formula; case; method; remark; nuclear quadrupole coupling constant C_Q of ⁷¹Ga [MHz]
amorphous InGaZnO4 (cooled at 270 K/ps); "Ga atom (bonded to 5 O; to 4 O without the defect; 3.35 Å from the defect) at an O vacancy (charge +2; the missing O was bonded to 1 In and 2 Ga; nearest metals Ga at 2.1 Å, In at 2.2 Å, Ga at 2.4 Å, Zn at 3.0 Å and Ga at 3.0 Å)"; HSE06 on r²SCAN geometries; "such values missed their lab check; a learned potential made the glass; includes a lasting rearrangement of the glass"; 10.4